DFT results

## an N vacancy near the interface of Al2O3 on Al0.25Ga0.75N(0001), 1.5 Å into the Al0.25Ga0.75N from interface 1, the Ga face, (0001), of Al0.25Ga0.75N against Al2O3
HISS results
remark: one site in one model; one charge is only metastable; the defect moves or rebonds away from this site; the same calculation in HSE06 missed its lab check
thermodynamic charge-state transition energy (+1/0) from the valence band top of Al0.25Ga0.75N: 4.78 eV

## gallium on the silicon site near the interface of Si3N4 on polar-face Al0.25Ga0.75N, Al0.25Ga0.75N(0001) metal face/a-Si3N4 interface 1, 1.9 Å into the Si3N4, at a site bonded to 4 N
TASK results
remark: one site in one model; a metastable level in HSE06; the glass itself may hold the carrier; the defect moves or rebonds away from this site; the same calculation in HSE06 missed its lab check
thermodynamic charge-state transition energy (0/-1) from the valence band top of Al0.25Ga0.75N: 0.74 eV

## V_Ga near the interface of SiO2 on polar Al0.25Ga0.75N surfaces, 3.9 Å into the Al0.25Ga0.75N from interface 2 (N-face (000-1) Al0.25Ga0.75N against SiO2), site bonded to 4 N
HISS results
remark: one site in one model; the defect moves or rebonds away from this site; not converged with the cell's size; the same calculation in HSE06 missed its lab check
thermodynamic charge-state transition energy (+3/+2) from the valence band top of Al0.25Ga0.75N: 1.43 eV